* β-Si3N4 [P63/m], interstitial O next to interstitial O, net spin 1 μB at charge -1 and 0 μB at charge -2: HSE06 + one-dimensional multiphonon theory (remark: such values missed their lab check badly, and real capture can be far faster) direct multiphonon capture cross-section at 300 K (electron capture at charge -1) 4.2e-24 cm², direct multiphonon capture cross-section at 450 K (electron capture at charge -1) 4.4e-23 cm², direct multiphonon capture coefficient at 300 K (electron capture at charge -1) 5.8e-17 cm³/s, activation energy of the capture cross-section near 300 K (electron capture at charge -1) 0.14 eV
* zinc blende SiC, substitutional Ag on the Si site, 3C polytype, charge 0, spin 3/2, about Td symmetry, nucleus: Si with 4 C at 1.89 Å, 4.36 Å from the atom with the most spin, mean of 6 alike: DFT-HSE06 net spin on the atom (in its Voronoi cell) 0.000 electrons
* In-Ga-Zn oxide (amorphous, 2:3:1 metal atomic ratio), O atom (bonded to 1 In and 2 Ga; 2.43 Å from the defect) at interstitial H (charge -1; as H on metal; nearest metals Ga at 1.7 Å, In at 1.9 Å, Ga at 2.8 Å, Ga at 3.0 Å and Ga at 3.0 Å): LAK on r2SCAN geometries (remark: such values missed their lab check; a learned potential made the glass; usually not the lowest form at this charge) quadrupole coupling C_Q of ¹⁷O 6.14 MHz
* gas-phase dissociative ionization e⁻ + GaCl2(hfac) → GaCl(hfac) + Cl⁺ + 2 e⁻, hfac: hexafluoroacetylacetonato: PBE0-D3(BJ)//ωB97X-D3(BJ) (remark: not checked against measurements) thermochemical threshold energy at 0 K 17.30 eV
* In-Ga-Zn oxide (amorphous, 3:2:1 metal atomic ratio), Ga atom (bonded to 4 O; 3.99 Å from the defect) at an O vacancy (charge +2; the missing O was bonded to 2 In, 1 Ga and 1 Zn; nearest metals Ga at 2.0 Å, In at 2.1 Å, Zn at 2.2 Å, In at 2.2 Å and In at 3.4 Å): HSE06 on r2SCAN geometries (remark: such values missed their lab check; a learned potential made the glass) quadrupole coupling C_Q of ⁷¹Ga 10.5 MHz
* F-substituted R3m InGaZnO4 (O-site fraction 1%, dopant density 4.9×10²⁰ cm⁻³), Ga and Zn separated into different layers, periodic neutral dopants, 1Ga+3Zn neighbor site, undoped r2SCAN lattice parameters, site sym. 3m, w/o SOC: DFT-r2SCAN (remark: the same calculation in HSE06 missed its lab check; another form is close in energy, and other methods may prefer it) optical effective mass along c (undoped host with as many electrons in rigid bands) 0.355 m_e, optical effective mass perpendicular to c (undoped host with as many electrons in rigid bands) 0.354 m_e
* the gas-phase silylation NbI5 + SiH2Cl2 → Nb(SiHCl2)I4 + HI: PBE0-D3(BJ)//ωB97X-D3(BJ) (remark: not checked against measurements) activation enthalpy at 298 K (from separated reactants, singlet path) 71.2 kJ/mol
* θ-Al2O3 [C2/m], interstitial Si, in the lowest form on its migration path: DFT-r2SCAN (remark: not checked against measurements) relaxation volume (charge 0) 19.4 Å³
* a-InGaZnO4 model prepared by cooling at 3 K/ps, In atom (neighbours O at 2.11, 2.13, 2.17, 2.20, 2.28 and 2.44 Å; nearest metal Zn at 3.05 Å; 2.27 Å from the defect) at an O vacancy (charge +2; the missing O was bonded to 2 In and 2 Zn; nearest metals Zn at 2.1 Å, In at 2.2 Å, In at 2.3 Å, Zn at 2.5 Å and Ga at 2.7 Å): DFT-r2SCAN (remark: not checked against measurements; a learned potential made the glass; includes a lasting rearrangement of the glass; without the cell's charged background, about 0.2 eV higher per unit of positive charge; with the core hole its sign may differ) initial-state In 1s binding-energy shift (relative to its element's mean in the defect-free film) 0.09 eV, initial-state In 1s binding-energy shift (relative to the same atom without the defect) -0.46 eV
* orthorhombic HfO2 [Pca2_1], La–vacancy complex (La_Hf–Vac_O), charge 0, spin 1/2, on the O site with 3 Hf at a mean 2.10 Å, about C1 symmetry, nucleus: O with 4 Hf at 2.12 to 2.24 Å, 2.17 Å from the atom with the most spin: DFT-HSE06 (remark: the electron may be partly the host's own) net p spin on the atom (in its PAW sphere) 0.005 electrons
* wurtzite GaN [P6_3mc], Ge–Zn complex (Ge_Ga–Zn_Ga), in the q = 0 charge state: DFT-r2SCAN (remark: such values missed their lab check, which had only other elements) initial-state Ga 2p binding-energy shift from the perfect crystal (one atom 2.7 Å from the defect's centre) 0.00 eV, initial-state Ga 2p binding-energy shift from the perfect crystal (mean over 2 atoms 2.8 Å from the defect's centre) 0.01 eV, initial-state Ga 2p binding-energy shift from the perfect crystal (one atom 3.5 Å from the defect's centre) -0.18 eV, initial-state Ga 2p binding-energy shift from the perfect crystal (mean over 2 atoms 4.2 Å from the defect's centre) -0.20 eV, initial-state Ga 2p binding-energy shift from the perfect crystal (one atom 4.8 Å from the defect's centre) -0.21 eV
* amorphous In-Ga oxide (In:Ga = 1:2), O atom (of a hydroxyl; neighbours Ga at 1.81 Å (which has 4 O), Ga at 2.06 Å (4 O); H at 0.981 Å; 0.98 Å from the defect) at interstitial H (charge -1; as a hydroxyl; nearest metals Ga at 2.4 Å, Ga at 2.5 Å, Ga at 2.7 Å, Ga at 2.8 Å and In at 3.2 Å): LAK on r2SCAN geometries (remark: such values missed their lab check; a learned potential made the glass; it may ionize in a larger cell; metals trap two of the electrons, and in HSE06 such forms are almost never as stable as charge +1) quadrupole coupling C_Q of ¹⁷O 6.75 MHz, field-gradient asymmetry η 0.84
* clean Au(111), reaction SiH4 → SiH3* + H* (dissociative adsorption), A = 1.16 nm² per surface cell: r2SCAN+rVV10 zero-point correction to the activation barrier (from the adsorbed state) -0.07 eV, zero-point correction to the transition-state energy (relative to the separated reactants) -0.06 eV, zero-point correction to the adsorption energy before reaction 0.01 eV, zero-point correction to the reaction energy (from the separated reactants to the product) -0.06 eV
* single Nb adatom on bare CoSi2(111), ending in a Si-Co-Si trilayer: transition-state theory on r2SCAN+rVV10 (remark: this method missed its lab check on barriers) rate per path of hopping in the easiest direction (25 °C) 3.7e-27 s⁻¹, rate per path of hopping in the easiest direction (100 °C) 2.8e-19 s⁻¹, rate per path of hopping in the easiest direction (250 °C) 2.8e-10 s⁻¹, rate per path of hopping in the easiest direction (400 °C) 2.7e-05 s⁻¹
* hexagonal La2O3(0001), initially bare, with 7.5 O per nm² each replaced by 2 Cl, surface area of 1.20 nm² per cell: HSE06//r2SCAN+rVV10 (remark: a rebuilt layer, which a real surface needn't reach) shift of the vacuum level from the unmodified surface (against the potential deep in the slab) 1.67 eV
* cubic Ir [Fm-3m], Mn–Mn solute pair (both atoms on Ir lattice sites), separated by 2.73 Å in a supercell with 108 lattice sites, nominal site-to-site distance 2.72 Å, 4 host atoms adjacent to both, local moments oppositely aligned: DFT-r2SCAN change in the relaxation volume on pairing 0.1 Å³, largest displacement of a host atom 0.02 Å, Bader charge of Mn 0.95 e, shortest Mn-Ir distance 2.71 Å, displacement of Mn off the lattice site 0.00 Å
* In-Ga-Zn oxide (amorphous, 2:1:2 metal atomic ratio), O atom (bonded to 2 In and 1 Zn at 1.91 to 2.06 Å), quenched sample no. 5, free of defects: HSE06 on r2SCAN geometries (remark: such values missed their lab check; a learned potential made the glass) quadrupole coupling C_Q of ¹⁷O 5.17 MHz
* clean Ru(0001), band of the Ru-C stretch of CH bonded to two C and Ru (mixed with the skeletal bend at CH bonded to two C and Ru; one mode per cell) at the reacting site before the step C5H5* → C5H4* + H* (earlier: Cp is adsorbed alone), in-plane cell area of 1.0 nm²: r2SCAN+rVV10 mean length of the stretching bonds 2.179 Å, Cartesian force constant between the bond's two atoms (along the bond) 5.3 eV/Å², share of the named motion in the band 46 %
* cubic Y2O3 [Ia-3], Al on Y's site, charge +2, spin 1, on the Y site with 6 O at a mean 2.28 Å, about C2 symmetry, nucleus: O with 1 Al at 1.85 Å and 3 Y at 2.43 to 2.66 Å, 2.81 Å from the atom with the most spin, mean of 2 alike: DFT-HSE06 net p spin on the atom (in its PAW sphere) 0.087 electrons
* diamond cubic Si [Fd-3m], Ge on Si's site next to interstitial N, net spin 0 μB at charge +1 and 1 μB at charge 0: HISS (remark: such values missed their lab check) relaxation energy (charge +1, from the geometry of charge 0) 0.20 eV, Huang Rhys factor (charge +1, from the geometry of charge 0) 9.6, effective phonon energy (charge +1, along the +1/0 configuration coordinate) 21 meV, relaxation energy (charge 0, from the geometry of charge +1) 0.11 eV, Huang Rhys factor (charge 0, from the geometry of charge +1) 4.6, effective phonon energy (charge 0, along the +1/0 configuration coordinate) 23 meV
* zincite (ZnO), vacancy–vacancy complex (Vac_O–Vac_Zn), net magnetization 1 μB (q = +1), 0 μB (q = 0): DD-r2SCAN + one-dimensional multiphonon theory with HSE06 coupling (remark: the carrier changes its orbital on the way; other routes probably dominate; such values missed their lab check badly, and real capture can be far faster) direct multiphonon capture cross-section at 300 K (electron capture at charge +1) 5.6e-21 cm²
* gaseous Mn(OH)(CO)3, name: tricarbonyl(hydroxo)manganese: binary-encounter-Bethe (BEB) theory on G0W0 levels//ωB97X-D3(BJ) (remark: not checked against measurements) electron-impact ionization rate coefficient (Maxwellian electrons, kT = 2 eV) 3.5e-16 m³/s, electron-impact ionization rate coefficient (Maxwellian electrons, kT = 3 eV) 2.5e-15 m³/s, electron-impact ionization rate coefficient (Maxwellian electrons, kT = 5 eV) 1.6e-14 m³/s, electron-impact ionization rate coefficient (Maxwellian electrons, kT = 10 eV) 8.6e-14 m³/s
* reaction MoH2(EtCp)2* → MoH2(cyclo[C(CHCH3)CHCHCHCH])(EtCp)* + H* on Mo(110) precovered with 1.7 (EtCp) per nm², in-plane cell area 1.75 nm²: harmonic transition-state theory on rev-vdW-DF2 (remark: this method missed its lab check on clean surfaces' barriers; may be too fast, as any rise to the separated fragments isn't counted) log10 of the reaction probability per collision from the gas (300 °C, if the layer doesn't block it) 0.0
* In-doped m-ZrO2 (P21/c), 6.25 cat% In, with 1.56% compensating O vacancies, coherent with the (111) plane of the polar phase at +2% biaxial strain, in its own most stable orientation, one SQS supercell (Zr30In2O63): DFT (LDA) (remark: not checked against measurements) energy relative to the polar Pca21 film -9.7 meV per formula unit
* α-cristobalite SiO2(101) with 4.9 single silanols per nm², band of the Ru-O stretch of OH bonded to Ru (mixed with the Ru-O stretch of O bonded to Ru and Si; one mode per cell) at the reacting site after the step O-Ru(C5H5)* + H2O + H2O → O-Ru(OH)* + CpH + H2O (earlier: RuCp2 binds at O-H and loses Cp as CpH), 1.6 nm² cell: r2SCAN+rVV10 (remark: such values missed their lab check in r2SCAN+rVV10; the product may have lower forms; less sure, as it couples to atoms that were held) harmonic wavenumber 620 cm-1, harmonic wavenumber with D in place of H 617 cm-1
* gaseous Cr(CO)5(PH3), name: pentacarbonyl(phosphine)chromium: ωB97M-V without VV10//ωB97X-D3(BJ) (remark: not checked against measurements) mean static electronic polarizability 20.2 Å³
* baddeleyite (ZrO2), substitutional As on the Zr site, net magnetization 1 μB (q = 0), 0 μB (q = -1): DFT-HSE06 (remark: one charge is never the lowest (negative U); such energies were too low in their lab check) vertical emission energy if radiative (electron capture at charge 0) 2.16 eV, vertical photoionization energy (electron release from charge -1) 4.46 eV
* Pd2Al3 [P-3m1], D513 structure, in shear on (10-11) along [-12-10], other stresses relaxed: DFT-r2SCAN (remark: the indices depend on the axes' setting, which may be turned 180° about c from the usual one) distance between the Pd-Al neighbours that the load stretches most (at 0% shear strain) 2.565 Å, distance between the Pd-Al neighbours that the load stretches most (at 1.4% shear strain) 2.579 Å, distance between the Pd-Al neighbours that the load stretches most (at 3.5% shear strain) 2.602 Å, distance between the Pd-Al neighbours that the load stretches most (at 7% shear strain) 2.643 Å, distance between the Pd-Al neighbours that the load stretches most (at 10.5% shear strain) 2.688 Å, distance between the Pd-Al neighbours that the load stretches most (at 14% shear strain) 2.735 Å
* the gas-phase dissociative electron attachment e⁻ + MnCp(CO)2(N2) → Mn(CO)2(N2)⁻ + Cp: PBE0-D3(BJ)//ωB97X-D3(BJ) (remark: not checked against measurements; the double hybrid and the other functionals disagree; a ground state's spin is unsure) thermochemical threshold energy at 0 K 2.95 eV
* one Mn atom on free-standing monolayer 1T-SnS2 with one S vacancy in the upper face: RPBE on r2SCAN+rVV10 geometries (remark: not checked against measurements; may not be converged; assumes that the spin changes freely; a lower state that displaces an atom of the sheet isn't counted) barrier to pass through the sheet from its deepest site 1.65 eV
* ferroelectric orthorhombic (Pca2_1) ZrO2 with 3.12% uncompensated oxygen vacancies (per O site), (111) film, 0% biaxial, Zr32O62 cell, uniform switching via Pbcm (O across cation planes): r2SCAN+rVV10 (remark: not checked against measurements) switching barrier 117.3 meV per formula unit, energy of the reversed state relative to the start, with the dopants left in place 2.0 meV per formula unit, spontaneous polarization (half the charge switched along c) 64.4 μC/cm², spontaneous polarization (normal to the film) 37.7 μC/cm²
* protolytic elimination of HCl from RhCl3 + HBr to form RhBrCl2 in the gas phase: ωB97X-D3(BJ) H-Br distance (reacting bond in the second reactant) 1.42 Å, H-Br Mayer bond order (reacting bond in the second reactant) 0.99